Calculated properties

Q: What does r2SCAN+D3(BJ) give for scheelite calcium tungstate (-2% axial strain in the [001] direction)?
A: The relative permittivity εr (electronic contribution, averaged over directions) is 3.641, the directionally averaged long-wavelength refractive index is 1.908 and the birefringence (ne − no) is 0.008.
In the lab, unstrained CaWO4 (scheelite, I41/a) shows an electronic permittivity of 3.75 (along c), a refractive index of 1.92 (at 589 nm, mean index) and a size of the birefringence of 0.016 (single crystal, at 589 nm).

Q: What does DFT (PBEsol) give for CaMgSeS (Amm2) (-3.6% uniaxial strain along [010]) (remark: without LO-TO splitting)?
A: The highest phonon wavenumber at q = 0 (without LO–TO splitting) is 354 1/cm.

Task: estimate the optB86b-vdW result for orthorhombic Ge2N2O (Cmc2_1, no. 36).
Answer: ΔEf -0.66 eV/atom

Task: estimate the PET-MAD-S 1.6 (machine-learned potential) result for tetragonal BaScS2F (P4/mmm, no. 123).
Answer: modulus of rigidity (Hill average) 48.20 GPa, isotropic Young's modulus in the Voigt–Reuss–Hill (VRH) scheme 118.5 GPa, C11 150.3 GPa, C12 34.06 GPa, C13 30.86 GPa and C33 165.2 GPa

Task: estimate the rVV10 result for rhombohedral Sn3Te5Se (R3, no. 146).
Answer: mean atomic volume 31.7 Å^3/atom

Task: estimate the PET-MAD-S 1.6 (machine-learned potential) result for orthorhombic Zr2CSi (Pmc2_1, no. 26) (remark: without LO-TO splitting).
Answer: highest phonon wavenumber at q = 0 (without LO–TO splitting) 468 1/cm

Task: estimate the HSE06 hybrid DFT result for orthorhombic Mg5TiGa2 (C222, no. 21).
Answer: mean atomic volume 19.6 Å^3/atom

Task: estimate the DFT (PBEsol) result for hexagonal ScMnPb (P6_3/mmc, no. 194).
Answer: net magnetization 0.88 μB/atom